Computed values

With r²SCAN+U, we obtain for O₄VZr in P2/c a centroid of the Zr-projected phonon DOS of 213 cm^-1, a centroid of the V-projected phonon DOS of 324 cm^-1 and a centroid of the O-projected phonon DOS of 461 cm^-1.
Calculations on Ag2InAlO4 in P-3m1 (at 300 K) with r2SCAN meta-GGA yield a phononic part of the thermal conductivity for heat flow along the crystallographic a axis of 14 W/(m K), a lattice thermal conductivity along [010] of 14 W/(m K) and a κ_lat (c axis) of 18 W/(m K).